Computed values

* Fe7Ti3O15 (Cc): r2SCAN+U shear modulus of elasticity 78 GPa, E 206 GPa
* Ir2Si (Pnma, orthorhombic): DFT-r2SCAN shear modulus of elasticity 118 GPa, E 313 GPa
* Nd5Ge3N (P63/mcm, hexagonal): DFT-r2SCAN shear modulus of elasticity 44 GPa, E 111 GPa
* Sc3Si5 (P-62m, hexagonal): r2SCAN+rVV10 shear modulus of elasticity 81 GPa, E 193 GPa